Calculated properties

InAl3P2Sb2 in Cm, +1.5% shear strain between [010] and [001]
functional: PBEsol
softest optical mode frequency at q = 0 (negative if unstable): 41.57 1/cm

tetragonal La6InAgZn4 in I4/mmm, No. 139, under uniaxial strain of -1.2% in the [001] direction
functional: PET-OMat-S (machine-learned potential)
softest optical mode frequency at q = 0 (negative if unstable): 28.40 1/cm